Hf1 O5 Te1 (P2_1/c); r2SCAN, averaged at 300 K, over all directions; mean hole effective mass m_h* 3.65 m_e
chalcopyrite AgGaTe2; r2SCAN+rVV10, averaged at 300 K; mean hole effective mass m_h* 0.39 m_e
BiNbO4 (Pnna); r2SCAN+rVV10, without spin-orbit coupling, averaged at 300 K, over all directions; mean hole effective mass m_h* 3.56 m_e
zinc blende ZnS (F-43m); r2SCAN, averaged at 300 K, over all directions; mean hole effective mass m_h* 0.76 m_e [expt.: hole mass 0.59 m_e (zincblende, 300 K)]
Ca2 Dy1 O6 Ru1 (C2/m); r2SCAN+rVV10, without spin-orbit coupling, averaged at 300 K, over all directions; mean hole effective mass m_h* 4.28 m_e
B16 Co7 O32 Sn1 (C2); r2SCAN+U, without spin-orbit coupling, averaged at 300 K, over all directions; mean hole effective mass m_h* 8.69 m_e
ordered In0.5Ga1.5O3 (Cm); r2SCAN, averaged at 300 K, over all directions; mean hole effective mass m_h* 1.85 m_e
CsNbN2 (Fd-3m); r2SCAN, averaged at 300 K, over all directions; mean hole effective mass m_h* 0.57 m_e
O5 Sc2 Sr2 (Pbam); r2SCAN, averaged at 300 K, over all directions; mean hole effective mass m_h* 3.66 m_e
N1 Pr3 Se3 (Pnma); r2SCAN+rVV10, without spin-orbit coupling, averaged at 300 K, over all directions; mean hole effective mass m_h* 0.95 m_e
Cd1 Cu2 Se3 Si1 Te1 (Cm); r2SCAN+rVV10, averaged at 300 K; mean hole effective mass m_h* 0.68 m_e
Ag8 Ge4 S7 Se4 Te1 (P1); r2SCAN, without spin-orbit coupling, averaged at 300 K, over all directions; mean hole effective mass m_h* 1.55 m_e
Al4 Ca1 O8 Pb1 (Imm2); r2SCAN+rVV10, averaged at 300 K; mean hole effective mass m_h* 4.23 m_e
Al1 Ge1 Li1 Se4 (I-4); r2SCAN+rVV10, without spin-orbit coupling, averaged at 300 K, over all directions; mean hole effective mass m_h* 1.39 m_e
tetragonal LaVO4 (I41/amd); r2SCAN+rVV10, averaged at 300 K; mean hole effective mass m_h* 2.16 m_e
P5 Tm1 (P2_1/m); r2SCAN+rVV10, without spin-orbit coupling, averaged at 300 K, over all directions; mean hole effective mass m_h* 0.72 m_e
N1 S3 Tb3 (Pnma); r2SCAN+rVV10, without spin-orbit coupling, averaged at 300 K, over all directions; mean hole effective mass m_h* 1.32 m_e
Ag1 O8 Sb1 W2 (C2/m); r2SCAN+rVV10, averaged at 300 K; mean hole effective mass m_h* 1.86 m_e
Al4 O7 Sr1 (C2/c); r2SCAN+rVV10, averaged at 300 K; mean hole effective mass m_h* 2.06 m_e
Mg2VN3 (Cmc21); r2SCAN, averaged at 300 K, over all directions; mean hole effective mass m_h* 1.58 m_e
Cd2 Cu1 Ga1 Te4 (I-42m); r2SCAN+rVV10, without spin-orbit coupling, averaged at 300 K, over all directions; mean hole effective mass m_h* 0.62 m_e
chalcopyrite ZnGeP2; r2SCAN, without spin-orbit coupling, averaged at 300 K, over all directions; mean hole effective mass m_h* 0.39 m_e [expt.: hole mass 0.5 m_e (260 to 430 K, transport)]
Mn1 O4 Pr1 (P2_1/c); r2SCAN+rVV10, without spin-orbit coupling, averaged at 300 K, over all directions; mean hole effective mass m_h* 1.93 m_e
zinc blende MgS; r2SCAN+rVV10, averaged at 300 K; mean hole effective mass m_h* 1.55 m_e
Ba2Bi2O5 (P21/c); r2SCAN, without spin-orbit coupling, averaged at 300 K, over all directions; mean hole effective mass m_h* 1.74 m_e
SrCeN2 (R-3m); r2SCAN, averaged at 300 K, over all directions; mean hole effective mass m_h* 1.13 m_e
wolframite-type InTaO4; r2SCAN+rVV10, averaged at 300 K; mean hole effective mass m_h* 2.85 m_e
hexagonal Al4SiC4; r2SCAN, averaged at 300 K, over all directions; mean hole effective mass m_h* 2.45 m_e
Ge4 Se9 (Pca2_1); r2SCAN+rVV10, without spin-orbit coupling, averaged at 300 K, over all directions; mean hole effective mass m_h* 1.66 m_e
Li3Zn2SbO6 (C2/m); r2SCAN, averaged at 300 K, over all directions; mean hole effective mass m_h* 2.59 m_e
Al1 Cu1 Hg2 Te4 (Pmn2_1); r2SCAN+rVV10, without spin-orbit coupling, averaged at 300 K, over all directions; mean hole effective mass m_h* 0.75 m_e
Al1 Cd1 Cu1 Te3 (Cm); r2SCAN+rVV10, without spin-orbit coupling, averaged at 300 K, over all directions; mean hole effective mass m_h* 0.45 m_e